crystal & symmetry & method & result \\
\hline
BaCaSi₄ & Pbam & DFT-r2SCAN & average net Bader charge per Ba atom 1.23 e; average net Bader charge per Ca atom 1.31 e; average net Bader charge per Si atom -0.63 e \\
TiNbS₄ & C2/m & r²SCAN+rVV10 & average net Bader charge per Ti atom 1.80 e; average net Bader charge per Nb atom 1.91 e; average net Bader charge per S atom -0.93 e \\
Ca₃Ni₄Cu₂ & C2/m & DFT-r2SCAN & average net Bader charge per Ca atom 1.31 e; average net Bader charge per Ni atom -0.72 e; average net Bader charge per Cu atom -0.54 e \\
Hf₆Fe₁₆Si₇ & Fm3̄m & DFT-r2SCAN & average net Bader charge per Hf atom 1.37 e; average net Bader charge per Fe atom -0.26 e; average net Bader charge per Si atom -0.58 e \\